Computed values

Within r2SCAN, AlNi6La2 in P-3m1 is found to have a Ni quadrupolar coupling constant C_Q (absolute value) of 17.5 MHz, a maximum nickel nuclear quadrupole resonance (NQR) frequency of 9.52 MHz, an electric field gradient V_zz at Al of -2.11 ×10²¹ V/m², a (V_xx − V_yy)/V_zz at the Al site of 0.00, an Al quadrupolar coupling constant C_Q (absolute value) of 7.49 MHz and a maximum aluminum nuclear quadrupole resonance (NQR) frequency of 2.25 MHz.